Computed values

formula; space group; system; functional; remark; N(E) within ~0.2 eV of EF [states/eV per atom]
BaPt2Ga2; #129; (100) facet, 8.9 Å thick film; TASK; -; 0.388
Sr2Mn3As2O2; #139; (100) facet, 3.9 Å thick film; HSE06; doubtful; 0.272